| crystal | symmetry | case | theory | result |
|---|---|---|---|---|
| Cu3Au-type TiPt3 | - | uniaxially strained by +2% along [111], zero transverse strain | EAM (force field) | energy relative to the unstrained cell 5.225 meV/atom; uniaxial stress, positive in tension 5.077 GPa |
| SbAsP6 | R3 | - | BLYP+D3(BJ)+SOC | volume 20.9 Å³/atom |